A (0001)-oriented surface of rhombohedral SrSn2Sb2 in R-3m was studied in r2SCAN, where its surface energy γ equals 0.2 J/m^2.
Within r2SCAN, a (11-22)-oriented surface of trigonal yttrium titanium tantalate in P312 is found to have a surface energy γ of 1.1 J/m^2.
Within r2SCAN+rVV10, a (011)-oriented surface of monoclinic CuC2H6SeCl in P21/c is found to have a surface energy γ of 0.2 J/m^2.
Within r2SCAN, a (100)-oriented surface of orthorhombic ZrSnO4 in Pmmm is found to have a surface energy γ of 1.3 J/m^2.
A (01-15)-oriented surface of LiNbO3-type zinc metastannate was studied in r2SCAN (remark: may be polar), where its surface energy γ equals 1.6 J/m^2.
A (311)-oriented surface of cubic Cs2NaFeF6 in Fm-3m was studied in r2SCAN, where its surface energy γ equals 0.4 J/m^2.
A (310)-oriented surface of tetragonal lanthanum arsenate in I41/amd was studied in r2SCAN, where its surface energy γ equals 0.7 J/m^2.
A (01-13)-oriented surface of trigonal ScMo2C2H in P-3m1 was studied in r2SCAN, where its surface energy γ equals 2.1 J/m^2.
The (100) surface of CaNbPd6 in Fm-3m was studied in PBEsol, where its surface energy γ equals 1.9 J/m^2.
A (100)-oriented surface of cubic MgHf6N8 in Fm-3m was studied in r2SCAN, where its surface energy γ equals 1.5 J/m^2.
The (10-10) surface of BaW6Br3Cl11 in P31c was studied in r2SCAN, where its surface energy γ equals 0.2 J/m^2.
Within r2SCAN+rVV10, a (11-20)-oriented surface of trigonal GeSbTe in P3m1 is found to have a surface energy γ of 0.6 J/m^2.
Within r2SCAN, a (100)-oriented surface of orthorhombic Zn4Te3S in Pmn21 is found to have a surface energy γ of 0.3 J/m^2.
Within r2SCAN, a (0001)-oriented surface of rhombohedral NiPd3O8 in R-3m (spin-restricted) is found to have a surface energy γ of 1.5 J/m^2.
Within r2SCAN, the (021) surface of CdPt3O6 in Cmmm is found to have a surface energy γ of 1.3 J/m^2.
A (2-1-11)-oriented surface of trigonal Nd2ScInO6 in P31m was studied in r2SCAN+rVV10 (remark: may be polar), where its surface energy γ equals 1.5 J/m^2.
Within r2SCAN+U, a (011)-oriented surface of monoclinic iron(III) niobate in P21/c is found to have a surface energy γ of 0.6 J/m^2.
Within r2SCAN, the (111) surface of Dy4MgAl3B16 in Pmm2 is found to have a surface energy γ of 2.2 J/m^2.
Within r2SCAN, a (10-11)-oriented surface of trigonal ZrNb3In2C2 in P3m1 is found to have a surface energy γ of 1.9 J/m^2.
A (001)-oriented surface of tetragonal Pr2Fe2O3Te2 in I4/mmm was studied in r2SCAN, where its surface energy γ equals 0.7 J/m^2.
A (110)-oriented surface of orthorhombic Co7Ni8Ga in Cmmm was studied in r2SCAN, where its surface energy γ equals 1.9 J/m^2.
A (141)-oriented surface of triclinic BeSi3B21As3 in P1 was studied in r2SCAN+rVV10 (remark: may be polar), where its surface energy γ equals 2.6 J/m^2.
The (001) surface of CoGeTe in Pbca (no spin) was studied in r2SCAN+rVV10, where its surface energy γ equals 1.0 J/m^2.
Within r2SCAN, the (001) surface of Cu2BeSiSe4 in I-42m is found to have a surface energy γ of 0.5 J/m^2.
Within r2SCAN, a (010)-oriented surface of orthorhombic Ti3W2O12 in Pbcn (remark: perhaps lowered by a distortion) is found to have a surface energy γ of 0.7 J/m^2.
Within r2SCAN, the (14-50) surface of Cs2RbTaO4 in R-3 is found to have a surface energy γ of 0.2 J/m^2.
A (001)-oriented surface of tetragonal Zn2AuGaTe4 in I-42m was studied in r2SCAN, where its surface energy γ equals 0.4 J/m^2.
A (22-1)-oriented surface of monoclinic Ag2GeTe3 in Cc was studied in r2SCAN+rVV10, where its surface energy γ equals 0.4 J/m^2.
A (111)-oriented surface of cubic CmO2 in Fm-3m was studied in r2SCAN, where its surface energy γ equals 0.9 J/m^2.
The (10-10) surface of HgInPb3Bi in P-6 was studied in LDA, where its surface energy γ equals 0.5 J/m^2.
A (100)-oriented surface of monoclinic Ga2OF4 in Cc was studied in PBEsol, where its surface energy γ equals 0.7 J/m^2.
Within r2SCAN+U, the (001) surface of Na2BiNi2V3O12 in I41/acd (remark: may be polar) is found to have a surface energy γ of 1.1 J/m^2.